* HfTiMo₄ in F4̄3m: r2SCAN meta-GGA ε2^inter(0.5 eV) 24, ε2^inter(0.75 eV) 23, ε2^inter(1 eV) 48, ε2^inter(1.25 eV) 49, ε2^inter(1.5 eV) 48, ε2^inter(2 eV) 41
* Ca₄Rh in Cmce: r2SCAN+rVV10 ε2^inter(0.5 eV) 81, ε2^inter(0.75 eV) 43, ε2^inter(1 eV) 24, ε2^inter(1.25 eV) 15, ε2^inter(1.5 eV) 9.2, ε2^inter(2 eV) 5.9
* CuInGa in P4/nmm: r2SCAN meta-GGA ε2^inter(0.5 eV) 91, ε2^inter(0.75 eV) 48, ε2^inter(1 eV) 27, ε2^inter(1.25 eV) 17, ε2^inter(1.5 eV) 15, ε2^inter(2 eV) 40
* NiSn in P63/mmc: r2SCAN meta-GGA ε2^inter(0.5 eV) 21, ε2^inter(0.75 eV) 31, ε2^inter(1 eV) 21, ε2^inter(1.25 eV) 12, ε2^inter(1.5 eV) 9.0, ε2^inter(2 eV) 15
* Ag4Zn8In in Pmm2: r2SCAN meta-GGA ε2^inter(0.5 eV) 142, ε2^inter(0.75 eV) 80, ε2^inter(1 eV) 40, ε2^inter(1.25 eV) 24, ε2^inter(1.5 eV) 19, ε2^inter(2 eV) 18
* MnNi₆Rh in P4/mmm: r2SCAN meta-GGA ε2^inter(3 eV) 15, ε2^inter(5 eV) 5.6
* Sr₂LaInO in P4/mmm: r2SCAN+rVV10 ε2^inter(3 eV) 7.2, ε2^inter(5 eV) 5.0
* MgAuIn in F-43m: r2SCAN meta-GGA ε2^inter(0.5 eV) 15, ε2^inter(0.75 eV) 25, ε2^inter(1 eV) 39, ε2^inter(1.25 eV) 27, ε2^inter(1.5 eV) 12, ε2^inter(2 eV) 4.3
* Sc₂Zn₄Al₃ in Cmce: r2SCAN meta-GGA ε2^inter(0.5 eV) 97, ε2^inter(0.75 eV) 50, ε2^inter(1 eV) 41, ε2^inter(1.25 eV) 33, ε2^inter(1.5 eV) 25, ε2^inter(2 eV) 23
* La₃Mg₃AuTl₂ in P6̄2m: r2SCAN meta-GGA ε2^inter(0.5 eV) 48, ε2^inter(0.75 eV) 42, ε2^inter(1 eV) 32, ε2^inter(1.25 eV) 26, ε2^inter(1.5 eV) 24, ε2^inter(2 eV) 21
* Zr₆RuZn in I4/mmm: r2SCAN meta-GGA ε2^inter(3 eV) 16, ε2^inter(5 eV) 8.9
* SrCaLa₂Ni in P4/mmm: r2SCAN meta-GGA ε2^inter(0.5 eV) 49, ε2^inter(0.75 eV) 44, ε2^inter(1 eV) 30, ε2^inter(1.25 eV) 19, ε2^inter(1.5 eV) 19, ε2^inter(2 eV) 16
* La₆Pt₂In in C2/m: r2SCAN meta-GGA ε2^inter(3 eV) 10, ε2^inter(5 eV) 7.5
* Zr₂Co₂Ag in P4/mbm: r2SCAN meta-GGA ε2^inter(3 eV) 16, ε2^inter(5 eV) 6.8
* MnGeAsO in P4/nmm: r2SCAN+rVV10 ε2^inter(0.5 eV) 20, ε2^inter(0.75 eV) 20, ε2^inter(1 eV) 7.9, ε2^inter(1.25 eV) 5.5, ε2^inter(1.5 eV) 4.9, ε2^inter(2 eV) 7.9
* Zr₂Ti₃Ir in P6₃/mmc: r2SCAN meta-GGA ε2^inter(3 eV) 18, ε2^inter(5 eV) 12
* Ba2Ag4Bi3Sb in P-4m2: r2SCAN+rVV10 ε2^inter(0.5 eV) 39, ε2^inter(0.75 eV) 19, ε2^inter(1 eV) 11, ε2^inter(1.25 eV) 6.5, ε2^inter(1.5 eV) 5.0, ε2^inter(2 eV) 15
* WNi₄ in I4/m: r2SCAN meta-GGA ε2^inter(3 eV) 25, ε2^inter(5 eV) 8.0
* DyS2 in P4/nmm: r2SCAN meta-GGA ε2^inter(3 eV) 1.2, ε2^inter(5 eV) 8.7
* Y4As2PS in P2/m: r2SCAN meta-GGA ε2^inter(3 eV) 8.0, ε2^inter(5 eV) 8.5
* La₅Sc₂Mg in I4mm: r2SCAN meta-GGA ε2^inter(0.5 eV) 92, ε2^inter(0.75 eV) 86, ε2^inter(1 eV) 66, ε2^inter(1.25 eV) 46, ε2^inter(1.5 eV) 38, ε2^inter(2 eV) 22
* CaScZn4 in F-43m: r2SCAN meta-GGA ε2^inter(0.5 eV) 65, ε2^inter(0.75 eV) 44, ε2^inter(1 eV) 46, ε2^inter(1.25 eV) 44, ε2^inter(1.5 eV) 22, ε2^inter(2 eV) 9.1
* Y4AuSeS2 in P2/m: r2SCAN meta-GGA ε2^inter(3 eV) 4.6, ε2^inter(5 eV) 5.5
* Sc₂Ir₂Ga₃ in C2/m: r2SCAN meta-GGA ε2^inter(3 eV) 15, ε2^inter(5 eV) 9.4